Computed values

The ligand transfer O* + CF4 → O-CF3* + F*, which hands F to a top Zn atom (originally bonded to 3 O) on adsorbate-free wurtzite ZnO(101̄0) (1.34 nm² cell) was studied in r²SCAN+rVV10, where its F-Zn distance at the transition state (a bond that the reaction forms) equals 1.95 Å, its C-O distance at the transition state (a bond that the reaction forms) equals 2.07 Å, its C-F distance at the transition state (a bond that the reaction breaks) equals 1.81 Å and its lower bound on the transition state's imaginary frequency equals 328 cm-1.